1. Hg₄SeTe₃ (Pmn2₁, No. 31), p-type transport: HSE06 + SOC maximum power factor per unit relaxation time (PF/τ) for Seebeck magnitudes ≥ 100 μV/K at room temperature 3.3 ×10¹⁰ W/(m K² s)
2. HgC₁₂N₆H₈Br₂ (P1̄, No. 2), electron carriers: HSE06 + SOC (S²σ/τ)_max at room temperature 8.0 ×10¹⁰ W/(m K² s), (S²σ/τ)_max at T = 600 K 9.6 ×10¹⁰ W/(m K² s), (S²σ/τ)_max at T = 900 K 8.9 ×10¹⁰ W/(m K² s)
3. Mg₄STe₃ (Pmm2, No. 25), p-type transport: r2SCAN + SOC (S²σ/τ)_max at room temperature 8.3 ×10¹⁰ W/(m K² s), (S²σ/τ)_max at T = 600 K 14 ×10¹⁰ W/(m K² s), (S²σ/τ)_max at T = 900 K 20 ×10¹⁰ W/(m K² s)
4. tetragonal scheelite BiVO4 (I41/a), holes: r2SCAN + SOC (S²σ/τ)_max at room temperature 32 ×10¹⁰ W/(m K² s), (S²σ/τ)_max at T = 600 K 54 ×10¹⁰ W/(m K² s), (S²σ/τ)_max at T = 900 K 62 ×10¹⁰ W/(m K² s)
5. K₂P₂Pd (Cmcm, No. 63), electron carriers: r2SCAN + SOC (remark: The undoped crystal's own electrons and holes change the coefficient by 10 μV/K or more up to 10¹⁹ per cm³ at 900 K, and the second set's often at heavier doping and lower temperature too. Those values hang on the gap, and on giving electrons and holes the same relaxation time. r2SCAN usually makes a gap too narrow. HSE06 gives these bands a gap of 1.77 eV) (S²σ/τ)_max at room temperature 23 ×10¹⁰ W/(m K² s), (S²σ/τ)_max at T = 600 K 46 ×10¹⁰ W/(m K² s), (S²σ/τ)_max at T = 900 K 59 ×10¹⁰ W/(m K² s)
6. CsSe₃Sn (P1̄, No. 2), electron carriers: HSE06 + SOC (S²σ/τ)_max at room temperature 5.0 ×10¹⁰ W/(m K² s), (S²σ/τ)_max at T = 600 K 16 ×10¹⁰ W/(m K² s), (S²σ/τ)_max at T = 900 K 27 ×10¹⁰ W/(m K² s)
7. Bi2OS2 (Cmc21), electrons: r2SCAN + SOC (remark: The undoped crystal's own electrons and holes change the coefficient by 10 μV/K or more up to 10¹⁸ per cm³ at 900 K, and the second set's often at heavier doping and lower temperature too. Those values hang on the gap, and on giving electrons and holes the same relaxation time. r2SCAN usually makes a gap too narrow. HSE06 gives these bands a gap of 1.29 eV) (S²σ/τ)_max at room temperature 4.3 ×10¹⁰ W/(m K² s), (S²σ/τ)_max at T = 600 K 15 ×10¹⁰ W/(m K² s), (S²σ/τ)_max at T = 900 K 27 ×10¹⁰ W/(m K² s)
8. S₂Sb₂Te (R3m, No. 160), electron carriers: HSE06 + SOC maximum power factor per unit relaxation time (PF/τ) for Seebeck magnitudes ≥ 100 μV/K at room temperature 2.9 ×10¹⁰ W/(m K² s), maximum power factor per unit relaxation time (PF/τ) for Seebeck magnitudes ≥ 100 μV/K at 600 K 8.5 ×10¹⁰ W/(m K² s)